Calculated properties

1. Hf2Ge (I4/mcm), r2SCAN structure: r2SCAN+SOC + Boltzmann transport with a constant mean free path (remark: the same calculation in r2SCAN missed its lab check; so anisotropic that a polycrystal's value can lie far from the mean) ordinary weak-field Hall coefficient at 295 K (negative if electron-like) (field along a) 2.83 ×10⁻¹⁰ m³/C, ordinary weak-field Hall coefficient at 295 K (negative if electron-like) (field along c) 12.3 ×10⁻¹⁰ m³/C, ordinary weak-field Hall coefficient at 295 K (negative if electron-like) (averaged over directions) 5.99 ×10⁻¹⁰ m³/C
2. Li2CdPb (F-43m), r2SCAN structure: r2SCAN + Boltzmann transport with a constant relaxation time (remark: this method missed its lab check on Hall coefficients for a constant mean free path; the lattice has imaginary phonons at 295 K in one or more functionals) ordinary weak-field Hall coefficient at 295 K (negative if electron-like) -4.70 ×10⁻¹⁰ m³/C
3. LiRuSn4 (I4/mcm), r2SCAN structure: r2SCAN + Boltzmann transport with a constant relaxation time (remark: this method missed its lab check on Hall coefficients for a constant mean free path; so anisotropic that a polycrystal's value can lie far from the mean) ordinary weak-field Hall coefficient at 295 K (negative if electron-like) (field along a) 5.37 ×10⁻¹⁰ m³/C, ordinary weak-field Hall coefficient at 295 K (negative if electron-like) (field along c) 14.1 ×10⁻¹⁰ m³/C, ordinary weak-field Hall coefficient at 295 K (negative if electron-like) (averaged over directions) 8.27 ×10⁻¹⁰ m³/C
4. 1T-RhTe2 (P-3m1), r2SCAN structure: r2SCAN+SOC + Boltzmann transport with a constant mean free path (remark: the same calculation in r2SCAN missed its lab check; without dispersion, so weakly bound layers or chains may lie too far apart) ordinary weak-field Hall coefficient at 295 K (negative if electron-like) (field along a) 1.08 ×10⁻¹⁰ m³/C, ordinary weak-field Hall coefficient at 295 K (negative if electron-like) (field along c) 3.31 ×10⁻¹⁰ m³/C, ordinary weak-field Hall coefficient at 295 K (negative if electron-like) (averaged over directions) 1.82 ×10⁻¹⁰ m³/C